Calculated properties

[r2SCAN] hafnium silver tin germanide Hf₂₀Ag₃Sn₁₂Ge (P-31m, #162): formation energy from the elements = -0.42 eV atom⁻¹
[r2SCAN] Zr₂Co₃Ga intermetallic (P6₃/mmc, #194): V/N = 14.7 A^3/atom
[r2SCAN] SrBiO3 (P21/c): formation energy from the elements = -2.00 eV atom⁻¹
[r2SCAN] monoclinic LiVO₃: elongation of the equilibrium morphology = 1.39, flatness of the Wulff polyhedron = 1.09, fraction of the Wulff shape covered by the predominant {hkl} family = 68 %, ⟨γ⟩_Wulff = 0.41 J/m², nanoparticle formation energy (size 5 nm) = -2.485 eV atom⁻¹, Wulff shape sphericity Ψ = 0.849
[r2SCAN] Fe₅Sn intermetallic (C2/m, #12), (111) slab: E_vac − EF = 4.16 eV
[r2SCAN+rVV10] tetragonal TlInSe2 (I4/mcm): crystal density = 7.09 g/cm³, formation energy ΔEcp relative to the most competing phases = -41 meV/atom, cohesion energy = 3.25 eV atom⁻¹ [experiment: density = 7.18 g/cm³ (tetragonal, single crystal, 293 K)]
[r2SCAN+U] calcium cobalt aluminum oxide Ca₂₄Co₅AlO₃₆ (P-3, #147) (remark: the magnetic order is undecided): magnetic moment = 0.09 μ_B/atom
[r2SCAN] OsCu48Sn15 (Fmm2): shear modulus = 42 GPa, Young modulus = 114 GPa
[HSE06] SrTiSi2O7 (Cmcm): calculated smallest direct gap = 5.82 eV
[r2SCAN] Ta₄W₃ intermetallic (I4/mmm, #139): crystal density = 17.78 g/cm³, formation energy ΔEcp relative to the most competing phases = 20 meV/atom, cohesion energy = 8.04 eV atom⁻¹, electronic density of states at the Fermi level N(EF) = 0.82 per eV per atom
[r2SCAN] Sc3Se (Cmcm), (010) surface (remark: on the second side of (010), with the saddle 0.53 eV below the gas): energy barrier for dissociating gaseous NH₃ on the surface (r²SCAN) = 0.00 eV
[HSE06] ordered Cd₀.₅Zn₀.₅Te (I-42d, #122): calculated energy band gap = 1.78 eV